r2SCAN+rVV10 predicts that KGeAs (space group P63mc) has a nearest neighbours (Ge–As) of 2.54 Å and a nearest neighbours (K–As) of 3.29 Å.

r2SCAN+rVV10 gives AuYTe2 (space group P-421m) a nearest neighbours (Au–Te) of 2.86 Å and a nearest neighbours (Y–Te) of 2.95 Å.